r2SCAN+rVV10 run on Ag2ScTe3 (space group P21/m) finished: minimum Ag–Te interatomic distance = 2.78 Å, minimum Sc–Te interatomic distance = 2.86 Å
r2SCAN run on Ga5Zn6 (space group C2/m, No. 12) finished: minimum Zn–Ga interatomic distance = 2.55 Å